With r²SCAN+rVV10, we obtain for BiMoSbSe5 (space group P21/c) a cell volume per atom of 26 Å^3/atom. With r2SCAN, we obtain for O6 Re1 U1 (space group P-3) a cell volume per atom of 14 Å^3/atom. With r2SCAN, we obtain for Re1 Sc2 (space group P-3) a cell volume per atom of 20 Å^3/atom. Calculations on Cu1 La3 O5 (space group Fmm2) (spin-unpolarized) with r2SCAN yield a cell volume per atom of 17 Å^3/atom. Calculations on Al8 Fe7 (space group C2221) with r2SCAN yield a cell volume per atom of 13 Å^3/atom. With r2SCAN, we obtain for Ba2LaTi3H3O6 (space group P-3m1) a cell volume per atom of 13 Å^3/atom. With r²SCAN+U, we obtain for MgMo2O5 (space group Cmcm) a cell volume per atom of 13 Å^3/atom. With r²SCAN+U, we obtain for Cu7 La1 O12 (space group Im-3) a cell volume per atom of 10 Å^3/atom.